## Na3Tl3CaCl8 (R-3m)
r2SCAN+rVV10 results
formation energy: -1.88 eV/atom